ZrGe (Cmcm), (010) surface, 5.0 Å film by HSEsol+SOC => D(E) averaged from about 0.2 eV below to about 0.2 eV above E_F 0.371 states/eV per atom
rhombohedral Sc4C2F (R-3m), (11-20) face, 8.2 Å film by HSE06 => D(E) averaged from about 0.2 eV below to about 0.2 eV above E_F 0.470 states/eV per atom
tetragonal Fe2AlSi (P4/mmm), (110) face, 3.9 Å film by LDA => D(E) averaged from about 0.2 eV below to about 0.2 eV above E_F 0.945 states/eV per atom, largest local spin magnetic moment μ_spin 1.710 Bohr magnetons
BaRhIn2, (001)-cut slab, about 8 Å thick, with Al for the outermost In by r²SCAN => D(E) averaged from about 0.2 eV below to about 0.2 eV above E_F 0.287 states/eV per atom
rhombohedral Pt2NiSi4 (R-3m), (11-20) face, 3.8 Å film by HSE06 => D(E) averaged from about 0.2 eV below to about 0.2 eV above E_F 0.238 states/eV per atom
ScPdSi, (11-20)-cut slab, about 11 Å thick (on the ordered crystal's own axes) by r²SCAN => D(E) averaged from about 0.2 eV below to about 0.2 eV above E_F 0.417 states/eV per atom
Bi2Te3-type In2Te3 by r²SCAN+D3(BJ) => D(E) averaged from about 0.2 eV below to about 0.2 eV above E_F 0.231 states/eV per atom
tetragonal TiWN (I41md), (110) face, 6.0 Å film by r²SCAN+SOC => D(E) averaged from about 0.2 eV below to about 0.2 eV above E_F 0.757 states/eV per atom
monoclinic TiNbSi4 (C2/m), (100) face, 13.6 Å film by r²SCAN+SOC => D(E) averaged from about 0.2 eV below to about 0.2 eV above E_F 0.546 states/eV per atom
Ca2Mg2Cu (R-3m) by HISS => D(E) averaged from about 0.2 eV below to about 0.2 eV above E_F 0.382 states/eV per atom
orthorhombic Ba6Mg2In (Fmmm), (100) face, 12.1 Å film by vdW-DF => D(E) averaged from about 0.2 eV below to about 0.2 eV above E_F 0.971 states/eV per atom
tetragonal NbW8 (I4/mmm), (100) face, 14.3 Å film by HSE06 => D(E) averaged from about 0.2 eV below to about 0.2 eV above E_F 0.530 states/eV per atom
MnFeCoNi (I-4m2) by PBEsol => D(E) averaged from about 0.2 eV below to about 0.2 eV above E_F 1.153 states/eV per atom, mean Fermi velocity ⟨v_F⟩ 2.517 10⁵ m/s, spin polarisation of the electronic states near the Fermi level 37.18 %, largest local spin magnetic moment μ_spin 1.912 Bohr magnetons
rhombohedral CaYSeS (R3m), (11-20) face, 7.9 Å film by LDA => D(E) averaged from about 0.2 eV below to about 0.2 eV above E_F 0.594 states/eV per atom
tetragonal LaYBi (I4/mmm) by r²SCAN+SOC => D(E) averaged from about 0.2 eV below to about 0.2 eV above E_F 0.979 states/eV per atom
tetragonal Mn2Pd3 (I4/mmm), (101) face, 9.0 Å film by LDA (remark: not the ground state) => D(E) averaged from about 0.2 eV below to about 0.2 eV above E_F 0.562 states/eV per atom, spin polarisation of the electronic states near the Fermi level -16.37 %, largest local spin magnetic moment μ_spin 4.064 Bohr magnetons